Compound; Space group; System; lab value; Functional; Remark; Result
NiCu8; I4/mmm; (110) surface, no spin; -; DFT (r2SCAN); -; surface energy 1.75 J/m^2
Mg17AuAl11; Cm; -; -; DFT (r2SCAN); -; "elastic shear modulus 27 GPa; modulus of elasticity 70 GPa"
(100)-oriented Hf4NbN5 surface; I4/m; -; -; DFT (r2SCAN); -; work function Φ 2.53 eV
YFeSi; P4/nmm; -; -; DFT (r2SCAN); -; heat of formation -0.55 eV per atom
(20-23)-oriented delta′-NbN surface; -; -; NbN (phase not stated): work function 3.92 eV; DFT-PBEsol; -; work function Φ 3.65 eV
RbZnScSe3; Cmcm; element: Zn; -; r2SCAN, initial state alone; -; "mean initial-state Zn 2p3/2 core-level binding energy 1020.28 eV; maximum Zn 2p3/2 BE difference between sites (initial-state estimate) 0.00 eV"
Sr6SnO8; Fm-3m; -; -; r2SCANh; -; "calculated smallest direct band-gap energy E_g,dir 3.84 eV; calculated SOC-corrected band gap 3.72 eV; ρ 4.96 g/cm^3; E_compound − E_competing phases 31 meV atom⁻¹"
CaNb2O4; Pbcn; -; -; hybrid DFT (HSE06); -; magnetization M 0.00 μ_B/atom
Cr3Ir7; C2/m; -; -; DFT (r2SCAN); -; "crystal elongation from the Wulff construction 1.02; flatness of the Wulff construction 1.01; weighted surface energy γ̄ (Wulff shape) 2.70 J/m^2; formation energy of a 5 nm nanoparticle 0.063 eV per atom; equilibrium morphology sphericity 0.92"
Ba24Hf5VO36; P-1; -; -; DFT (r2SCAN); -; average volume per atom 18.1 Å³/atom
Mn4FeAl5; P4/m; -; -; DFT (r2SCAN); -; bulk modulus K 105 GPa
(110)-oriented Tb5Zn4Tl surface; P4/mmm; -; -; DFT (r2SCAN); on (110), with the saddle 0.13 eV below the gas; activation barrier E_a for dissociative adsorption of NH3(g) calculated with the r2SCAN functional 0.00 eV